HSE06 hybrid DFT run on interstitial oxygen close to the interface of m-HfO2(001) with amorphous SiO2, 2.1 Å into the monoclinic HfO2 from interface 1, bonded to 1 O at charge +2, bonded to 1 Hf + 2 Si at charge -2 (remark: one site in one model; shallow levels aren't counted; includes a wider rearrangement of the stack; the defect moves or rebonds away from this site; its depth differs with its charge) finished: stable charge state with the Fermi level at the VBM of monoclinic HfO2 = 2 e, stable charge state at EF = E_CBM of monoclinic HfO2 = -2 e